## TmNiAl4 in Cmcm
PBE results
ΔHf: -0.54 eV atom⁻¹